DFT results

Task: estimate the r2SCAN result for Ni substituting for Sc at the Σ5 (310)[001] symmetric tilt grain boundary in L12 Al3Sc (one solute atom per 1.06 nm²) (remark: not checked against measurements; the solute relaxes over 1 Å off that site).
Answer: segregation energy at the most stable site, relative to a substitutional site in bulk Al₃Sc (negative = favorable segregation) -1.22 eV